First-principles data

Si(001)-(2×1)-H surface with SB steps (rebonded), reaction Si2H6(g) + H* → SiH3* + SiH4(g) (exchange with a surface group; the molecule's Si atom gives one of its own H atoms to the leaving group, and takes the surface's) at a surface Si atom that is rebonded to a step, cell cross-section 4.73 nm² parallel to the surface by rev-vdW-DF2//r2SCAN+rVV10 (remark: not checked against measurements) => reactant adsorption energy (negative if bound) -0.39 eV, reaction energy from separated reactants to separated products -0.32 eV, reaction energy from separated reactants to adsorbed products, before desorption -0.53 eV, desorption energy of the volatile product 0.21 eV
α-quartz SiO2(0001) with 9.7 geminal OH groups per nm², etch step (*O)2Si(OH)2 + HF(g) → (*O)SiF(OH)2 + *OH (HF breaking the Si-O back bond), simulation cell with a 1.44 nm² cross-section parallel to the surface by RPBE//r2SCAN+rVV10 (remark: not checked against measurements) => reactant adsorption energy before reaction (negative means binding) -0.29 eV, E(product) − E(separated reactants) 0.43 eV, minimum ΔE_rxn over the sites sampled (separated reactants → product) 0.07 eV